1. V_O with added N near the a-Al$_2$O$_3$/a-InGaZnO$_4$ interface, distance from interface 1 into the amorphous InGaZnO$_4$: 6.4 Å: DFT-HSE06 (remark: one site in one model; shallow levels aren't counted; the passivant doesn't stay bonded at the defect; includes a wider rearrangement of the stack) q(E$_F$ = E$_{VBM}$), a-InGaZnO$_4$ 4 e, charge state of lowest formation energy at the conduction band minimum of amorphous InGaZnO$_4$ -1 e
2. amorphous SiO$_2$ with 4.1 × 10¹⁴ F atoms/cm², etch step (*O)2SiF2 + HF(g) + HF(g) → (*O)SiF3 + *OH + HF(g) (HF breaking the Si-O back bond, with a second HF as the proton's relay), attack on the 1.61 Å bond of the Si with pre-reaction bonds to F (1.56, 1.58 Å) and O (1.60, 1.61 Å), in a cell of 1.45 nm²: transition-state theory on HSE06-D3(BJ)//r2SCAN+rVV10 (remark: r2SCAN+rVV10 missed its lab check on barriers; a lower adsorbed state, with the proton already passed, may exist; one patch of a glass that a learned potential made; one site of one small amorphous model; the surface is metastable, as it has a lower form) log₁₀[k(25 °C)/s⁻¹] for reaction from the adsorbed complex 0.5, log₁₀[k(250 °C)/s⁻¹] for reaction from the adsorbed complex 5.2, log₁₀[k(600 °C)/s⁻¹] for reaction from the adsorbed complex 7.7